Computed values

compound	space group	case	method	remark	surface energy [J/m²]
hexagonal Mg3Y3PdCu2	No. 189	(10-10) face, 19.2 Å film	vdW-DF2	doubtful: it includes the strain energy of another functional's geometry	1.19
UHg2	P6/mmm	(10-10) surface, 17.6 Å film	DFT (r2SCAN)	-	1.01
zircon-type dysprosium orthovanadate	-	(110) face, 5.0 Å film	HSEsol	doubtful: it includes the strain energy of another functional's geometry	0.73
monoclinic IrSi (iridium monosilicide)	No. 14	(010) face, 11.4 Å film	DFT (PBEsol)	-	2.28
tetragonal Mg4NbRh5	No. 123	(110) face, 8.8 Å film	PET-OMAD-S (machine-learned potential)	-	1.69
monoclinic K2Li2HfSe4	No. 12	(010) face, 8.0 Å film	r²SCAN+rVV10+SOC	doubtful: it includes the strain energy of another functional's geometry	0.54
cubic Li2NiIn	No. 216	(110) face, 10.8 Å film	PET-OMat-S (machine-learned potential)	-	0.88
TaPd3	Pmmn	(001) surface, 14.5 Å film	PET-OMat-S (machine-learned potential)	-	1.64
tetragonal Y3AgZn2	No. 123	(101) face, 6.7 Å film	DFT (r2SCAN)	-	1.42
rhombohedral Sc4Rh2CuZn	No. 166	(10-10) face, 5.3 Å film	MACE-MPA-0 (machine-learned potential)	-	1.31
Al2NP	Pmc21	(110) surface, 6.0 Å film	r²SCAN+D3(BJ)-ATM	-	1.10
IrInO4	P21/c	(001) surface, 13.1 Å film	r²SCAN+SOC	doubtful: it includes the strain energy of another functional's geometry	1.50
tetragonal Nb4NiP	No. 124	(101) face, 7.7 Å film	DFT (r2SCAN)	-	2.38
trigonal BaVRuO6	No. 149	(11-20) face, 7.7 Å film	DFT (r2SCAN)	not the ground state	0.44
hcp calcium metal	-	(0001) face, 9.6 Å film	DFT (r2SCAN)	-	0.50
monoclinic La2NSeF	No. 12	(110) face, 11.4 Å film	DFT (LDA)	doubtful: it includes the strain energy of another functional's geometry	1.01